Simulation summary

When O at the Σ11 (332)[1-10] symmetric tilt grain boundary in bcc Mo (interstitial, 1.07 solute atoms per nm²) is calculated with r²SCAN, the shortest O-Mo distance is 2.02 Å, the Bader charge of the O solute is -1.24 e and the expansion normal to the boundary, relative to the clean one is 0.06 Å.